First-principles data

r2SCAN ΔSCF on r2SCAN+rVV10 geometries predicts that a C atom (in C2H8N, which has no bond to the surface; bonded to 3 H and N; one of 2 alike) of reacted HNMe2 (turned into C2H8N (with H from the slab, with no bond to the surface)) on O/TiN(111) (1 ML in bulk-continuation N sites, 1/3 of the O present as OH) (areal coverage of 1.08 per square nanometer) (remark: not checked against measurements; an idealized termination; other products may be lower) has an initial-state part of the C 1s shift (relative to C bonded to 3 H and N in gaseous HNMe2, after adding the adsorbate-free surface's work function) of 1.75 eV.